Calculated properties

Within r2SCAN+rVV10, tricarbonyl(cycloheptatriene)molybdenum adsorbed on a full inhibitor layer of pyridine (bound by pyridine → C5H4N* + ½ H2; 4.6 per nm²) on bare (110) face of molybdenum (surface cell area 1.54 nm²) is found to have a shortest distance from the molecule's O to an inhibitor's H of 2.48 Å, a height of the precursor's Mo above the undisturbed layer's top heavy atom of 3.6 Å and a net Bader charge of the adsorbed molecule of -0.13 e.
Hf(NO3)4 adsorbed on a full inhibitor layer of acetic acid (bound by AcOH → C2H3O2* + ½ H2; 7.6 per nm²) on bare (0001) face of ruthenium (surface cell area 1.57 nm²) was studied in r2SCAN+rVV10 (remark: the adsorbed precursor is ionized, so this holds only at about one per cell), where its shortest distance from the molecule's O to an inhibitor's H equals 2.40 Å, its height of the precursor's Hf above the undisturbed layer's top heavy atom equals 4.1 Å and its net Bader charge of the adsorbed molecule equals -0.44 e.